We ran HSE06-D3(BJ)//r2SCAN+rVV10 on the etch step (*Si)2(*SiCl)SiCl + Cl(g) → (*Si)(*SiCl)SiCl2 + *Si• (Cl• breaking the Si-Si back bond; biaxially strained by +2%) on Si(100)(2×1)-Cl, one Cl atop each dimer atom (simulation cell with a 1.23 nm² cross-section parallel to the surface) (remark: this method missed its lab check on barriers; a barrierless path may exist; semilocal DFT tends to lower or remove radicals' barriers; the saddle may be that of another motion; without the halogen atom's spin-orbit coupling) and found that its ΔETS (relative to the separated reactants) is -0.19 eV. When SiH2Cl2 adsorbate on β-phase Si3N4(0001) with 6.0 Si-H and 6.0 NH nm⁻² (0.67 intact molecules per nm²) is calculated with ωB97M-V//r2SCAN+rVV10 (remark: not checked against measurements), the E_ads (negative for stable adsorption) is -0.49 eV. When a surface Ti atom (bonded to 5 O, and to O of the adsorbate; 1.5 Å below the adsorbate-free surface's top heavy atom) beside the adsorbed product of the step O-Ti(OtBu)3* + H2O → O-Ti(OH)(OtBu)2* + tBuOH (earlier: Ti(OtBu)4 binds at O-H and loses OtBu as tBuOH) on hydroxylated (001) face of anatase-phase TiO2 bearing 4.7 terminal OH groups per square nanometer (adsorbed at a surface density of 0.78 × 10¹⁴ per cm²) is calculated with HSE06 ΔSCF on r2SCAN+rVV10 geometries (remark: its lab check passed, but had no case like this; the real surface's full reconstruction is left out; the product may have lower forms; less sure for a transition metal in a compound), the Ti 2p3/2 relative binding energy (substrate line set to zero) is -0.13 eV. We ran harmonic transition-state theory on optB88-vdW//rev-vdW-DF2 on SiH3Cl* dissociation into SiH2Cl* and H* on the Si-terminated (112) surface of tetragonal MoSi2 with 6.5 preadsorbed Br atoms per nm² (1.24 nm² of surface per periodic cell) (remark: the same calculation in rev-vdW-DF2 missed its lab check on clean surfaces' barriers; the surface itself rearranges; the layer has a lower arrangement that the search missed; the barrier may be too high, as the path starts above the reactants' lowest state; the layer rearranges into a higher form than its reference, and a lower one may exist) and found that its log10 of the forward rate constant in s⁻¹ at 200 °C is 0.2, its log10 of the forward rate constant in s⁻¹ at 300 °C is 2.2 and its log10 of the forward rate constant in s⁻¹ at 400 °C is 3.6. We ran RPBE//r2SCAN+rVV10 on the etch step (*O)3Si(NH2) + HF(g) + H2O(g) → (*O)2SiF(NH2) + *OH + H2O(g) (HF breaking the Si-O back bond, with H2O as the proton's relay) on (101)-oriented α-cristobalite SiO2 with 4.9 single surface silanol groups per square nanometer (computational cell spanning 1.63 nm² in the surface plane) (remark: not checked against measurements; a proton is already shared or passed in the adsorbed state; other bonds change too) and found that its coadsorption energy E_coads of both reactant molecules (negative = bound) is -0.99 eV. When the reaction Ir(MeCp)(chd)* → Ir(MeCp)* + chd* on Ir(211) precovered with 5.5 H per nm² (1.82 nm² cell, chd: 1,3-cyclohexadiene) is calculated with rev-vdW-DF2 (remark: this method missed its lab check on clean surfaces' barriers), the apparent activation energy relative to the gas-phase reactant is -3.21 eV. We ran PBEsol with a finer k-mesh on r2SCAN+rVV10 geometries on a shorted capacitor of polar (Pca21) HfO2 (001) between W(110) electrodes (8 cation planes thick, bcc W strained to fit the film, abrupt single-domain model, polarization counted from cubic fluorite, with 1/2 O removed for each outermost cation at its top interface, at the bottom electrode) (remark: the same calculation in r2SCAN+rVV10 missed its lab check; includes any change in the interface's bonding) and found that its ΔΦB for electrons (P away from electrode − P toward electrode) is -0.62 eV. When the C-Y pair (C_{Al}–Y_{Al}) in alpha-Al2O3 (charge 0, spin 1/2, about C1 symmetry, nucleus: O with 4 Al at 1.84 to 1.97 Å, 2.54 Å from the atom with the most spin) is calculated with PBEsol on HSE06 geometries, the ¹⁷O isotropic hyperfine coupling constant is -5.69 MHz, the ¹⁷O anisotropic HFCC A_aniso (A∥ = A_iso + 2A_aniso) is -2.84 MHz, the quadrupolar coupling constant χ of oxygen-17 is 2.66 MHz and the net spin within the atom's Voronoi cell is 0.019 electrons. We ran harmonic transition-state theory on optB88-vdW//rev-vdW-DF2 on the reaction CH2* → CH* + H* on Al/Rh-terminated RhAl(110) precovered with 5.9 Al(CH3) per nm² (1.01 nm² cell) (remark: the same calculation in rev-vdW-DF2 missed its lab check on clean surfaces' barriers; the surface itself rearranges; only an estimate, as no saddle converged) and found that its log10 of the forward rate constant in s⁻¹ at 200 °C is -0.9, its log10 of the forward rate constant in s⁻¹ at 300 °C is 1.5 and its log10 of the forward rate constant in s⁻¹ at 400 °C is 3.2. We ran GGA-PBEsol on a 2-atom Re cluster on bare cubic TaN(100), distorted (unreacted with the surface) (remark: the same calculation in r2SCAN+rVV10 missed its lab check; rests on an intact structure that is metastable against reacting with the surface; a soft, vacancy-free slab, unlike the real crystal) and found that its energy of the heaped or upright form relative to the flat-lying form is 3.39 eV. We ran r²SCAN on phosphorus substituting for silicon with added hydrogen close to the interface of SiO2 with the (0001) and (000-1) faces of 4H-SiC (4H-SiC(0001) Si-face/SiO2, interface no. 1, 3.2 Å on the semiconductor side) (remark: one site in one model; shallow levels aren't counted; the passivant doesn't stay bonded at the defect) and found that its thermodynamically stable charge state with EF at the 4H-SiC valence band maximum is 2 e and its lowest-formation-energy charge state at the 4H-SiC conduction band minimum is 0.00 e. We ran BEEF-vdW on rescaled rev-vdW-DF2 geometries on inward hopping of F at the Ru (10-11) facet (fluorine at 1.5 atoms per nm², moving from its lowest energy minimum at depths up to 2.15 Å to its lowest at depths of 2.15 to 4.3 Å) (remark: not checked against measurements; the saddle leads to a state with a displaced host atom; not the effective barrier, as the route passes a lower minimum that would trap the atom) and found that its transition-state energy relative to the initial state, excluding zero-point energy is 0.21 eV. We ran r2SCAN+rVV10 on an orthorhombic (Pca2_1) Hf0.5Zr0.5O2(001) ferroelectric capacitor with Nb-terminated NbN(111) electrodes at zero bias (8 cation planes thick, ordered alloy, rock-salt NbN strained to fit the film, abrupt single-domain model, polarization counted from cubic fluorite, polarized from bottom to top, with one O moved from the film's outermost layer into the electrode at the bottom interface, one per 79 Å², neutral cell, planes counted from the interface that the polarization points away from) (remark: not checked against measurements; an electrode reconstructed; the defect may be spread over several sites) and found that its DOS at the Fermi level in cation layer 7 is 0.048 per eV per cation and its DOS at the Fermi level in cation layer 8 is 0.16 per eV per cation. When a Zn atom (bonded to 4 O at 1.96 to 2.05 Å) in amorphous InZnO_x (In/Zn = 1/5) (no defects, quench #5) is calculated with LAK on r2SCAN geometries (remark: such values missed their lab check; a learned potential made the glass), the C_Q(⁶⁷Zn) is -19.4 MHz. When the C-Zr pair (C_{O}–Zr_{Hf}) in monoclinic HfO2 (space group P2_1/c, monoclinic) (charge -1, spin 1/2, on the O site with 4 Hf at a mean 2.20 Å, about C1 symmetry, nucleus: C with 3 Hf at 2.15 to 2.27 Å and 1 Zr at 2.18 Å, part of the defect and with the most spin) is calculated with PBEsol on HSE06 geometries (remark: this charge is never the stable one), the isotropic ¹³C hyperfine coupling constant is 27.4 MHz, the b(¹³C) (where A∥ = a + 2b) is 53.5 MHz and the net spin within the atom's Voronoi cell is 0.640 electrons. We ran r²SCAN on ZnO (space group P63mc) doped with 1.2×10²¹ cm⁻³ Ce (2.78% of the Zn sublattice) (periodic array of neutral dopants, undoped r2SCAN lattice, site symmetry m, no SOC) (remark: not checked against measurements; another form is close in energy, and other methods may prefer it) and found that its mean energy of the minority-spin Ce f level in the conduction band (above the valence band edge) is 4.29 eV, its bottom of the minority-spin Ce f level in the conduction band (above the valence band edge) is 3.62 eV, its top of the minority-spin Ce f level in the conduction band (above the valence band edge) is 5.64 eV, its filling of the minority-spin Ce f level in the conduction band is 0.0 % and its share on Ce of the minority-spin Ce f level in the conduction band is 80 %. We ran binary-encounter-Bethe (BEB) theory on Hartree-Fock orbitals with an ωB97M-V threshold on gaseous SnH3(NHMe) (name: trihydrido(methylamido)tin) (remark: this method missed its lab check) and found that its σ_max (total electron-impact ionization) is 10.4 Å². When outward migration of oxygen at the Si-terminated (112) face of tetragonal WSi2 (most weakly bound atom of a 4.8 atoms/nm² O adlayer (4 per cell), the rest remaining adsorbed, from its most stable site at a depth of 2.15–4.3 Å to its most stable subsurface site within 2.15 Å of the surface) is calculated with BEEF-vdW on rescaled rev-vdW-DF2 geometries (remark: not checked against measurements; a lower route may have been missed), the zero-point-exclusive overall barrier height is 0.74 eV. When the gas-phase reaction La(OAc)3 → La(OAc)2 + OAc is calculated with CCSD(T)//PBE0-D3(BJ) (remark: not checked against measurements; the program warned about an electronic state), the enthalpy of bond dissociation at 298 K is 584.6 kJ/mol. When interstitial H near the interface of amorphous Y2O3 on amorphous SiO2 (2.0 Å into the amorphous SiO2 from interface 1, bonded to 1 O at charge +1, bonded to 1 Si at charge -1, Fermi level at the VBM of amorphous Y2O3, against H2 molecules) is calculated with r²SCAN (remark: one site in one model; not checked against measurements), the defect formation energy in charge state +1 is -2.28 eV. We ran r2SCAN+rVV10 on the etch step (*N)(*O)2Si(NH2) + HCl(g) → (*O)2SiCl(NH2) + *NH (HCl breaking the Si-N back bond) on a-Si2N2O with coverages of 1.7 nm⁻² for NH2, 3.4 nm⁻² for OH and 3.4 nm⁻² for NH (reacting Si: initial d(Si-O) = 1.63, 1.64 Å, d(Si-N) = 1.71, 1.72 Å, 1.72 Å bond broken, 1.18 nm² supercell) (remark: not checked against measurements; one patch of a glass that a learned potential made; one site of one small amorphous model; the surface is metastable, as it has a lower form) and found that its energy of reaction from isolated reactants to product at the most favorable site sampled is -0.08 eV. We ran r2SCAN + T-matrix and Boltzmann transport on a Mg substitutional on Ga in α-Ga2O3 (defect charge +1, concentration 1e20 cm⁻³, carrier-phonon scattering not included) (remark: this method missed its lab check on dopants that give free carriers; the defect's scattering is probably a little low) and found that its in-plane (⊥ c) lattice thermal conductivity at 300 K is 13.7 W/(m·K) and its phonon thermal conductivity parallel to the c-axis at T = 300 K is 14.7 W/(m·K). We ran HSE on the F-Y pair (F_{O}–Y_{Zr}) in monoclinic ZrO2 (space group P2_1/c, monoclinic) (charge -1, spin 1/2, on the O site with 3 Zr at a mean 2.09 Å, about C1 symmetry, nucleus: Zr with 7 O at 2.06 to 2.25 Å, 3.4 Å from the atom with the most spin) (remark: hardly checked against measurements for such a metal; much of the isotropic part may be the PAW potential's error; the isotropic part is numerically unsure by about 3 MHz; the orbital term is left out, and may be large; the isotropic part lacks core polarization) and found that its isotropic ⁹¹Zr HFCC is -6.06 MHz. When a surface O atom (bonded to H and 2 Zn; accepting an H bond from O; 0.2 Å above the adsorbate-free surface's top heavy atom) beside intact adsorbed ClF3 on hydroxylated wurtzite ZnO(0001) (5.6 bridging OH/nm²) (adsorbed at a surface density of 0.92 × 10¹⁴ per cm²) is calculated with PBEsol ΔSCF on r2SCAN+rVV10 geometries (remark: its lab check passed, but had no case like this; the slab has an unscreened polarization field; partly dissociated, with a bond stretched by over 18%; the slab's own field lowers the top's lines by roughly 0.2 eV against the substrate's; at best metastable, as a reacted form is lower; a bond of the surface opens), the O 1s core-level binding energy (CLBE, from the surface's pre-adsorption vacuum level, aligned to one measured peak) is 534.89 eV and the O 1s relative binding energy (substrate line set to zero) is 1.36 eV.